{"formula": "α-Al2O3", "sg": "R-3c", "case": "interstitial Co, charge +1, 2 unpaired electrons, no free-carrier scattering, 1e20 defects/cm³, averaged over directions", "xc": "PBEsol (partly with r2SCAN force constants) + T-matrix and Boltzmann transport", "remark": "the same calculation in r2SCAN missed its lab check on dopants that give free carriers; the defect's scattering is probably a little low; leaves out scattering by the defect's spin or reorientation", "lattice thermal conductivity suppression (1 − κL/κL,0) at 300 K [%]": 23, "defect-induced thermal resistivity at 300 K [m K/kW]": 8.3}
{"formula": "4H-carborundum", "case": "Ti-for-C substitution (Ti_C), 4H, Ti on the C(h) site, off-center (interstitial–vacancy-like), q = +1, 1 unpaired electron, 1×10²⁰ cm⁻³, no free-carrier scattering, direction-averaged", "xc": "HSE06 (partly with r2SCAN force constants) + T-matrix and Boltzmann transport", "remark": "the same calculation in r2SCAN missed its lab check on dopants that give free carriers; the defect's scattering is probably a little low; leaves out scattering by the defect's spin or reorientation; from a small supercell, whose images affect the defect strongly", "lattice thermal conductivity suppression (1 − κL/κL,0) at 300 K [%]": 64, "defect-induced thermal resistivity at 300 K [m K/kW]": 3.7}
{"formula": "wurtzite zinc monoxide", "sg": "P6₃mc", "case": "Ag-for-Zn substitution (Ag_Zn), defect charge -1, conc. 1E20 cm-3, w/o free-carrier scattering, directional avg.", "xc": "PBEsol (partly with r2SCAN force constants) + T-matrix and Boltzmann transport", "remark": "the same calculation in r2SCAN missed its lab check on dopants that give free carriers; the defect's scattering is probably a little low; rough, as an atom is too loosely held to be harmonic", "lattice thermal conductivity suppression (1 − κL/κL,0) at 300 K [%]": 46, "defect-induced thermal resistivity at 300 K [m K/kW]": 18}
{"formula": "zinc-blende ZnSe", "sg": "F-43m", "case": "Sb on Se's site, charge -1, no free-carrier scattering, 1e20 defects/cm³", "xc": "PBEsol (partly with r2SCAN force constants) + T-matrix and Boltzmann transport", "remark": "the same calculation in r2SCAN missed its lab check on dopants that give free carriers; the defect's scattering is probably a little low; the change in the bonds probably reaches beyond the atoms calculated", "lattice thermal conductivity suppression (1 − κL/κL,0) at 300 K [%]": 14, "defect-induced thermal resistivity at 300 K [m K/kW]": 8.8}
{"formula": "cubic diindium trioxide", "case": "Cd-for-In substitution (Cd_In), In(C2) site, q = -1, without phonon-carrier scattering, n_def = 1e20 cm⁻³", "xc": "PBEsol (partly with r2SCAN force constants) + T-matrix and Boltzmann transport", "remark": "the same calculation in r2SCAN missed its lab check on dopants that give free carriers; the defect's scattering is probably a little low", "lattice thermal conductivity suppression (1 − κL/κL,0) at 300 K [%]": 3.8, "defect-induced thermal resistivity at 300 K [m K/kW]": 3.1}
{"formula": "zinc-blende GaP", "sg": "F-43m", "case": "Cr on Ga's site, charge -1, 4 unpaired electrons, no free-carrier scattering, 1e20 defects/cm³", "xc": "HSE06 (partly with r2SCAN force constants) + T-matrix and Boltzmann transport", "remark": "the same calculation in r2SCAN missed its lab check on dopants that give free carriers; the defect's scattering is probably a little low; leaves out scattering by the defect's spin or reorientation; rough, as its electronic state depends on the k-points", "lattice thermal conductivity suppression (1 − κL/κL,0) at 300 K [%]": 74, "defect-induced thermal resistivity at 300 K [m K/kW]": 25}
{"formula": "zinc-blende Ge₀.₅Si₀.₅", "case": "Rh-for-Ge substitution (Rh_Ge), ordered structure, neutral charge state with 1 unpaired electron, defect concentration 1×10²⁰ cm⁻³", "xc": "HSE06 (partly with r2SCAN force constants) + T-matrix and Boltzmann transport", "remark": "the same calculation in r2SCAN missed its lab check; leaves out scattering by the defect's spin or reorientation; rough, as its electronic state depends on the k-points; the real, disordered material conducts heat much less well", "lattice thermal conductivity suppression (1 − κL/κL,0) at 300 K [%]": 78, "defect-induced thermal resistivity at 300 K [m K/kW]": 26}
{"formula": "rutile tin(IV) oxide", "case": "interstitial Fe atom (Feᵢ), charge state +2, 4 unpaired electrons, free-carrier scattering neglected, defect concentration 1 × 10²⁰ cm⁻³, directionally averaged", "xc": "PBEsol (partly with r2SCAN force constants) + T-matrix and Boltzmann transport", "remark": "the same calculation in r2SCAN missed its lab check on dopants that give free carriers; the defect's scattering is probably a little low; leaves out scattering by the defect's spin or reorientation", "lattice thermal conductivity suppression (1 − κL/κL,0) at 300 K [%]": 35, "defect-induced thermal resistivity at 300 K [m K/kW]": 14}
{"formula": "MgO", "sg": "Fm-3m", "case": "interstitial Na, charge +1, no free-carrier scattering, 1e20 defects/cm³", "xc": "HSE06 (partly with r2SCAN force constants) + T-matrix and Boltzmann transport", "remark": "the same calculation in r2SCAN missed its lab check on dopants that give free carriers; the defect's scattering is probably a little low; may not be converged in the phonon mesh", "lattice thermal conductivity suppression (1 − κL/κL,0) at 300 K [%]": 36, "defect-induced thermal resistivity at 300 K [m K/kW]": 10}
{"formula": "zinc-blende gallium monoarsenide", "case": "Zr-for-Ga substitution (Zr_Ga), neutral charge state, 1 unpaired electron, defect concentration 1 × 10²⁰ cm⁻³", "xc": "r2SCAN + T-matrix and Boltzmann transport", "remark": "this method missed its lab check; leaves out scattering by the defect's spin or reorientation", "lattice thermal conductivity suppression (1 − κL/κL,0) at 300 K [%]": 62, "defect-induced thermal resistivity at 300 K [m K/kW]": 39}
{"formula": "alpha-germanium", "case": "substitutional Ir impurity (Ir_Ge), q = -1, defect density 1×10²⁰ cm⁻³, without phonon-carrier scattering", "xc": "r2SCAN + T-matrix and Boltzmann transport", "remark": "this method missed its lab check on dopants that give free carriers; rough, as its electronic state depends on the k-points", "lattice thermal conductivity suppression (1 − κL/κL,0) at 300 K [%]": 67, "defect-induced thermal resistivity at 300 K [m K/kW]": 33}